Computed values

r²SCAN run on beta-Si3N4 [P63/m], N on Si's site, charge +1, atom: N with 4 N at 1.51 to 1.54 Å, part of the defect finished: net Bader charge on N in the ground state = 0.21 e
r²SCAN run on α-gallium nitride, Nᵢ-Nᵢ associate, net charge +2 e finished: average net Bader charge of 2 nitrogen atoms at a distance of 2.9 Å from the defect centre = -1.60 e, average net Bader charge of 2 nitrogen atoms at a distance of 3.1 Å from the defect centre = -1.59 e, average net Bader charge of 2 gallium atoms at a distance of 3.2 Å from the defect centre = 1.62 e, Bader charge on a single Ga atom at 3.5 Å from the defect centre = 1.62 e, Bader charge on a single N atom at 3.9 Å from the defect centre = -1.60 e
r²SCAN on r²SCAN+rVV10 geometries run on amorphous SiO₂ with 4.1 Si-CH₃ groups/nm², N atom (in a molecule with no bond to the surface; bonded to 2 C and Sn; one of 4 alike) of intact adsorbed Sn(NMe2)4, 0.69 nm⁻² coverage (remark: one small patch, and a learned potential made the glass) finished: N Bader charge (ground state) = -1.28 e, QTAIM charge of N in the presence of the core hole, including the hole's charge = -1.19 e, Bader electron gain ΔN of the adsorbate in response to core ionization (overestimates the transferred charge) = 0.05, spread of the N 1s initial-state shifts across like atoms (highest minus lowest) = 0.13 eV
r²SCAN on r²SCAN+rVV10 geometries run on bare alpha-Al₂O₃ (0001), N atom (in C2H6N; bonded to 2 C, and to Al of the surface) of reacted SiMe2(NMe2)2 (split into C4H12NSi (on Al and O) and C2H6N (on Al)), 0.73 nm⁻² coverage (remark: other products may be lower) finished: N Bader charge (ground state) = -1.48 e, QTAIM charge of N in the presence of the core hole, including the hole's charge = -1.30 e, Bader electron gain ΔN of the adsorbate in response to core ionization (overestimates the transferred charge) = 0.13
r²SCAN on r²SCAN+rVV10 geometries run on clean Ru(0001), N atom (in C2H6NSi; bonded to 2 C and Si) of reacted SiH3(NMe2) (split into C2H6NSi (on Ru) and 3 × H (on Ru)), 0.99 nm⁻² coverage (remark: other products may be lower) finished: N Bader charge (ground state) = -1.58 e, QTAIM charge of N in the presence of the core hole, including the hole's charge = -1.35 e, Bader electron gain ΔN of the adsorbate in response to core ionization (overestimates the transferred charge) = 0.75